Simulation summary

Ba₃RbO₂(100) surface in Cmcm | DFT-r2SCAN | vacuum work function 2.30 eV
GeAs2Se3 in P41212 | r2SCAN+rVV10 | bulk elastic modulus 20 GPa
LaCuZnP2 in P2/m | DFT-r2SCAN | volume per atom 19.3 A^3/atom
CaY3Te3I2 in R3m | r2SCAN+rVV10 | mass density 5.39 g/cm³ | energy above the convex hull of competing phases 40 meV/atom | cohesive energy per atom 4.48 eV/atom | density of states at the Fermi level 0.54 per eV per atom
PbSr₂RaTe₄ in Pmmm, temperature: 600, bands: hse06, doping: 21 | Boltzmann transport at a constant relaxation time (r2SCAN's bands fitted to HSE06's, with spin-orbit coupling) | thermoelectric power for 10²¹ electrons/cm³ at 600 K assuming a constant relaxation time -33 uV/K | conductivity effective mass m*_c at 600 K for an electron concentration of 10²¹ cm⁻³ 0.37 m_0 | n-type Fermi surface complexity factor N_v*K* (10²¹ cm⁻³, 600 K) 1.8 | (S²σ)_max for electron doping (CRTA, τ = 10 fs, T = 600 K) 44.7 μW/(cm K²) | peak thermoelectric power factor (PF) for electrons along the most favorable axis at 600 K with a constant relaxation time of 10 fs 128.1 μW/(cm K²) | peak σS² along the most favorable axis relative to σS² along the least favorable axis at equal n-type doping (600 K) 80.6
NOPF₆ in P-1 | r2SCAN+rVV10 | E_f -2.14 eV/atom
Bi₂Mn₂CaSrH₂(110) surface in P4mm | DFT-r2SCAN | γ_surf 0.90 J m-2
TaCu₂LiS₄ in P-42m, temperature: 300 | DFT-HSE06 | largest eigenvalue of the κ_l tensor at 300 K (HSE06 + BTE) 5.46 W/m·K | mean phonon thermal conductivity κ_ph at 300 K for isotopically pure material (Boltzmann transport, HSE06) 4.30 W/m·K | fraction of the scattering of heat-carrying phonons arising from four-phonon (4ph) processes in an HSE06 Boltzmann transport calculation at 300 K 11.9 % | κ-weighted median phonon MFP (HSE06, BTE, 300 K) 97.0 nm | phonon thermal conductivity along a at 300 K from the BTE with HSE06 force constants 5.46 W/m·K | lattice thermal conductivity along the b axis at 300 K from the Boltzmann transport equation with HSE06 5.46 W/m·K
ScZr3Be2B6 in P6/mmm | DFT-r2SCAN | E_f -0.80 eV/atom
LaRu2B2 in Fddd, gap: HSE06, wavelength: 365, period: 100, width: 30, height: 150 | Meep, on r2SCAN | polarization extinction ratio (PER) of the wire grid at 365 nm 34.9 dB | WGP transmission T (λ = 365 nm) 64 %
Sn₄AlInNa₂ in P2₁, temperature: 900, bands: hse06, carriers: electrons, doping: 19 | AMSET without the carriers' screening of phonons (r2SCAN's bands fitted to HSE06's, with spin-orbit coupling) | fraction of electron scattering due to polar phonons in the pure crystal at 900 K 87 % | polar optical phonon scattering rate of electrons in the pure crystal at 900 K 38.0 per ps | electrical conductivity at an electron concentration of 10¹⁹ cm⁻³ and 900 K (AMSET) 212 S/cm | thermoelectric power from AMSET for 10¹⁹ electrons/cm³ at 900 K -362 uV/K
AlGe in Pbca, temperature: 300 | DFT-HSE06 | 4-phonon to total scattering rate ratio τ_4ph⁻¹/τ_tot⁻¹ for heat-carrying modes at 300 K (HSE06) 7 % | κ-weighted median phonon MFP (HSE06, BTE, 300 K) 115.7 nm
RhYTe in F-43m, temperature: 300 | DFT-r2SCAN | largest principal value of the r2SCAN BTE lattice thermal conductivity tensor at 300 K 7.24 W/m·K | r2SCAN-BTE orientationally averaged lattice thermal conductivity at 300 K in the isotopically pure limit 7.35 W/m·K | relative weight of four-phonon processes in the scattering of heat-conducting phonons at 300 K (r2SCAN Boltzmann transport) 12.3 % | thermal-conductivity-weighted median phonon mean free path at 300 K from r2SCAN BTE calculations 25.6 nm | aa component of the lattice thermal conductivity tensor at 300 K (BTE with r2SCAN force constants) 7.24 W/m·K | b-axis κ_l at T = 300 K obtained by solving the BTE with the r²SCAN functional 7.24 W/m·K
Pb₂TeS in Pmn2₁ | DFT-r2SCAN | bulk elastic modulus 38 GPa
In₃Se₄ in C2/m, start: r²SCAN | G0W0@r2SCAN | hot-electron lifetime at 2 eV (G0W0) 4.8 fs | inelastic mean free path of electrons at 2 eV from one-shot GW 2.4 nm | inelastic lifetime τ of 2 eV holes in the G0W0 approximation 13.3 fs | hole λ_inel (2 eV, G₀W₀) 5.2 nm | inelastic mean free path of electrons at 5 eV from one-shot GW 1.5 nm
In₂Ca₂O₅ in Pnma | DFT-r2SCAN | modulus of elasticity in shear 46 GPa | Young's modulus of elasticity 122 GPa